## polar orthorhombic (Pca21) HfO2 with Y on 12.5% of the cation sites and Mo on 6.25% of the cation sites, stress-free, one quasi-random Hf26Y4Mo2O64 cell, uniform polarization reversal with the polar and spacer layers swapping roles
LDA results
remark: not checked against measurements
energy of the reversed state relative to the start, with the dopants left in place: 7.2 meV per formula unit
spontaneous polarization (half the charge switched along c): 53.2 μC/cm²

## polar Pca2₁ HfO2 with cation-site fractions of 3.12% Sr and 3.12% W, fully relaxed at zero stress, one Hf30SrWO64 special quasirandom structure, uniform switching path that exchanges the polar and spacer layers
PBEsol results
remark: not checked against measurements
energy of the reversed state relative to the start, with the dopants left in place: 0.9 meV per formula unit
spontaneous polarization (half the charge switched along c): 53.3 μC/cm²

## polar orthorhombic (Pca21) HfO2 with La on 6.25% of the cation sites and compensating vacancies on 1.56% of the O sites, (111) film at 0% biaxial strain, one quasi-random Hf30La2O63 cell, uniform polarization reversal with the polar and spacer layers swapping roles
r2SCAN results
remark: not checked against measurements
energy of the reversed state relative to the start, with the dopants left in place: 28.2 meV per formula unit
spontaneous polarization (half the charge switched along c): 44.9 μC/cm²

## polar Pca2₁ HfO2 with cation-site fractions of 3.12% Y and 3.12% P, fully relaxed at zero stress, one Hf30YPO64 special quasirandom structure, uniform switching path that exchanges the polar and spacer layers
LDA results
remark: not checked against measurements
energy of the reversed state relative to the start, with the dopants left in place: 4.7 meV per formula unit
spontaneous polarization (half the charge switched along c): 46.9 μC/cm²

## polar o-HfO2 with 6.25% of the cations replaced by Tb and 1.56% of the O sites left vacant as compensation, fully relaxed at zero stress, one Hf30Tb2O63 special quasirandom structure, uniform switching path that exchanges the polar and spacer layers
PBEsol results
remark: not checked against measurements
energy of the reversed state relative to the start, with the dopants left in place: 17.5 meV per formula unit
spontaneous polarization (half the charge switched along c): 49.1 μC/cm²

## Hf0.5Zr0.5O2 in the polar orthorhombic phase (space group Pca2_1, No. 29) with uncompensated V_O on 3.12% of O sites, (111) layer under equibiaxial strain of +2%, one Hf16Zr16O62 special quasi-random cell, domain-wall-free switching with interchange of spacer and polar sublayers
r2SCAN+rVV10 results
remark: not checked against measurements
energy of the reversed state relative to the start, with the dopants left in place: 13.2 meV per formula unit
spontaneous polarization (half the charge switched along c): 49.5 μC/cm²
spontaneous polarization (normal to the film): 28.3 μC/cm²

## polar orthorhombic (Pca21) Hf0.5Zr0.5O2 with Ce on 12.5% of the cation sites, (001) film at +2% biaxial strain, one quasi-random Hf14Zr14Ce4O64 cell, uniform polarization reversal through the tetragonal structure
r2SCAN results
remark: not checked against measurements
energy of the reversed state relative to the start, with the dopants left in place: 2.9 meV per formula unit
spontaneous polarization (half the charge switched along c): 38.1 μC/cm²

## polar orthorhombic (Pca21) Hf0.5Zr0.5O2 with Ti on 12.5% of the cation sites, (111) film at 0% biaxial strain, one quasi-random Hf14Zr14Ti4O64 cell, uniform polarization reversal with the polar and spacer layers swapping roles
r2SCAN+rVV10 results
remark: not checked against measurements
energy of the reversed state relative to the start, with the dopants left in place: 0.1 meV per formula unit
spontaneous polarization (half the charge switched along c): 52.5 μC/cm²
spontaneous polarization (normal to the film): 30.6 μC/cm²